Y2Rh6Si [#225] was studied in r2SCAN meta-GGA, where its net magnetic moment equals 0.00 μB/atom.
Ba2HoBiO6 [#148] was studied in r2SCAN meta-GGA (remark: 4f moments left out), where its net magnetic moment equals 0.00 μB/atom.
PbLa2TeO8 [#2] was studied in r2SCAN meta-GGA, where its net magnetic moment equals 0.00 μB/atom.
Ti5C3O2 [#166] was studied in r2SCAN meta-GGA, where its net magnetic moment equals 0.00 μB/atom.
Within r2SCAN meta-GGA, Hf3Pb2B4 [#187] is found to have a net magnetic moment of 0.00 μB/atom.
Within r²SCAN+rVV10, Cs4RbBiNbO3 [#58] is found to have a net magnetic moment of 0.00 μB/atom.
TlRh3O6 [#65] was studied in r2SCAN meta-GGA (remark: the magnetic order is undecided), where its net magnetic moment equals 0.00 μB/atom.
Within r2SCAN meta-GGA, Y2ScPd3 [#63] is found to have a net magnetic moment of 0.00 μB/atom.
Within r2SCAN meta-GGA, CoNi6Ge [#225] is found to have a net magnetic moment of 0.63 μB/atom.
Within HSE06 hybrid DFT, La3Bi9O16(NO3)4 [#25] is found to have a net magnetic moment of 0.00 μB/atom.
Within r2SCAN meta-GGA, SrY2Al8C8 [#10] is found to have a net magnetic moment of 0.00 μB/atom.
Within optB86b-vdW, K2PdHg2 [#64] is found to have a net magnetic moment of 0.00 μB/atom.
Within r2SCAN meta-GGA, Ba2SnWO6 [#14] is found to have a net magnetic moment of 0.00 μB/atom.
Zr4MoGe3 [I4/mcm] was studied in DFT-LDA, where its net magnetic moment equals 0.00 μB/atom.
Cu2Ti5O11 [#2] was studied in r2SCAN meta-GGA, where its net magnetic moment equals 0.00 μB/atom.
Within r2SCAN meta-GGA, Ca4Ni3O10 [#61] is found to have a net magnetic moment of 0.00 μB/atom.
Within r2SCAN meta-GGA, Cu2BeSiTe4 [Pc] is found to have a net magnetic moment of 0.00 μB/atom.
SiP [P4/m] was studied in r2SCAN meta-GGA, where its net magnetic moment equals 0.00 μB/atom.
Within r²SCAN+rVV10, Mg6AsPN2 [#31] is found to have a net magnetic moment of 0.00 μB/atom.
KV2O5 [#12] was studied in r2SCAN meta-GGA, where its net magnetic moment equals 0.00 μB/atom.
Li6Ag4Cd2In7AsS20 [#82] was studied in r²SCAN+rVV10, where its net magnetic moment equals 0.00 μB/atom.
Hf3C2 [Fddd] was studied in r2SCAN meta-GGA, where its net magnetic moment equals 0.00 μB/atom.
Within r²SCAN+rVV10, L10 AgSbTe2 is found to have a net magnetic moment of 0.00 μB/atom.
Ga4Sn3Ta3S20 [P1] was studied in r2SCAN meta-GGA, where its net magnetic moment equals 0.00 μB/atom.
Within r2SCAN meta-GGA, Zr20Sb12N3Te [#162] is found to have a net magnetic moment of 0.00 μB/atom.
Within r2SCAN meta-GGA, Hf3H2Te2 [I41/acd] is found to have a net magnetic moment of 0.00 μB/atom.
CoV3O9 [C2/c] was studied in r²SCAN+U, where its net magnetic moment equals 0.00 μB/atom.
Within PBE0, NaAcN2H2 [#12] is found to have a net magnetic moment of 0.00 μB/atom.
Mn2Bi [Cmcm] was studied in r2SCAN meta-GGA, where its net magnetic moment equals 0.00 μB/atom.
tetragonal LiMnO2 [I41/amd] was studied in r²SCANh, where its net magnetic moment equals 0.00 μB/atom.
Hf2Zr2O [P4/mmm] was studied in r2SCAN meta-GGA, where its net magnetic moment equals 0.00 μB/atom.
AgZnBeAlTe4 [P222] was studied in r²SCAN+rVV10, where its net magnetic moment equals 0.00 μB/atom.